Computed values

r2SCAN meta-GGA gives UPtAl [#189] a number of 3p electrons per aluminum atom in filled states of 2.0 and an aluminum 3p band centre (filled states only, Fermi level at zero) of -3.08 eV.
r2SCAN meta-GGA gives C16H13BF2O3 [#2] a r²SCAN bandgap excluding SOC of 1.91 eV.
r2SCAN meta-GGA gives La2PtCu3Ge4 [#115] a 11 component of the elastic stiffness tensor in Voigt notation of 162 GPa, a 12 component of the elastic stiffness tensor in Voigt notation of 68.3 GPa, a 13 component of the elastic stiffness tensor in Voigt notation of 88.2 GPa, a 33 component of the elastic stiffness tensor in Voigt notation of 161 GPa, a 44 component of the elastic stiffness tensor in Voigt notation of 55.8 GPa and a 66 component of the elastic stiffness tensor in Voigt notation of 41.2 GPa.
r²SCAN shifted to the HSE06 gap gives CuInTiS3 [#11] a n(589 nm) at 45° from the a axis of 3.85, a refractive index at 23° from [001] at a wavelength of 589 nm of 4.03 and a refractive index for 589 nm light polarised parallel to the b-axis of 4.02.